Simulation summary

1. kyanite (Al2SiO5), uniaxial strain ε = +3% along [010]: M05 calculated VBM–CBM gap 8.96 eV; vs observed: unstrained Al2SiO5 (kyanite, P-1): band gap 9.4 eV (300 K, normal-incidence specular reflectance)
2. BaCa2CdSi2O8 (space group P-3m1): PBEsol atomic volume 13.5 A^3/atom
3. NiCdF6 (space group R-3, no. 148), uniaxial strain ε = +2% along [0001]: PBEsol+U calculated minimum direct band gap 1.941 eV
4. IrCoNi2Si8 (space group R-3m, no. 166), at p = 6 GPa: HSE06 calculated VBM–CBM gap 0.00 eV
5. Na2H4InO4I (space group P4/nmm): PBEsol calculated minimum direct band gap 3.116 eV
6. YGaBr6 (space group Fm-3m, no. 225): mTASK (remark: doubtful) hole eff. mass (directional harmonic avg.) 1.423 mₑ
7. TaMo6 (space group R-3m, no. 166): r2SCAN N(E) within ~0.2 eV of EF 0.463 states/eV per atom, relative energy E_rel (reference: I4/mmm structure) 3.53 meV atom⁻¹
8. C26H12S8 (space group P-1): DD-r2SCANH calculated minimum direct band gap 2.755 eV
9. Ta2MoSe4Te2 (space group P-6m2, no. 187): r2SCAN N(E) within ~0.2 eV of EF 0.648 states/eV per atom
10. HfSn2NbS8 (space group C2/m): LDA N(E) within ~0.4 eV of EF 0.298 states/eV per atom
11. C34H44 (space group P-1), at 3 GPa: HSE06+D3 (remark: doubtful) hole eff. mass (directional harmonic avg.) 4.133 mₑ
12. L12 TaIr3 (space group Pm-3m, no. 221): HSE06 N(E) within ~0.2 eV of EF 0.214 states/eV per atom, Fermi-surface average of vF 8.448 10⁵ m/s, Hill-averaged shear modulus GH 246.2 GPa, Hill Young's modulus EH 603.0 GPa, C11 617.3 GPa, C12 239.1 GPa
13. Mn3NiAl4 (space group Fmmm): PET-OMat-S (machine-learned potential) Debye temperature ΘD from the average sound velocity 497.8 K
14. CrAu3 (space group Pm-3m), +2% biaxial strain in the (001) plane, other dimensions held: PBEsol+DMFT long-time d-shell moment in the paramagnet (maximum over sites) 4.536 Bohr magnetons, highest instantaneous on-site magnetic moment of the d electrons 4.591 Bohr magnetons
15. tetragonal CHN (space group I4mm), at 2 GPa: HSE06+D3 cell length a 4.045 Å, unit cell dimension c 4.190 Å, theoretical density 1.309 g/cc, mean distance to the closest neighbouring atom 1.105 Å, minimum distance from H to its nearest neighbors 1.083 Å, maximum distance from H to its first-shell neighbors 1.083 Å; vs observed: CHN (phase I (tetragonal, high-temperature), I4mm) at ambient pressure: a = 4.63, c = 4.34 Å (diffraction)
16. ZnSe (space group P42/mnm, no. 136), +1.5% biaxial (100) strain at constant perpendicular cell length: PBEsol electron effective mass m* 0.10 mₑ; vs observed: unstrained ZnSe (phase not stated): electron mass 0.16 m_e (4.2 K, photoluminescence)
17. K2CdSiTe4 (space group I-42m, no. 121): r2SCAN calculated VBM–CBM gap 1.43 eV
18. BaCa5O6 (space group C2/m), -1.5% biaxial strain in the (001) plane: r2SCAN atomic volume 14.8 A^3/atom
19. F (space group I4/m, no. 87), at p = 8 GPa: vdW-DF-cx hole eff. mass (directional harmonic avg.) 3.661 mₑ
20. Ag6AsPS8 (space group Pm, no. 6): PET-OMAD-S (machine-learned potential) softest optical mode frequency at q = 0 (negative if unstable) 28.38 cm^-1
21. Sr2AuSn (space group Amm2, no. 38): HSEsol N(E) within ~0.2 eV of EF 0.534 states/eV per atom, Fermi-surface average of vF 4.164 10⁵ m/s, Hill-averaged shear modulus GH 17.86 GPa, Hill Young's modulus EH 46.12 GPa, νH 0.291, isotropic aggregate VP 3.095 km s⁻¹
22. Ge6Si5C3 (space group Cm, no. 8), uniaxial strain ε = +1% along [001]: SevenNet-0 (machine-learned potential) (remark: doubtful: it relaxed to a cell whose proportions differ from the given one's by over 8%) strain energy 0.400 meV atom⁻¹, σ_uniaxial (tensile > 0) 0.760 GPa
23. NbPt7 (space group Fm-3m, no. 225): HSE12 N(E) within ~0.2 eV of EF 0.628 states/eV per atom
24. Ag2ZnSnSe2Te2 (space group C2): PBEsol E_form -0.22 eV atom⁻¹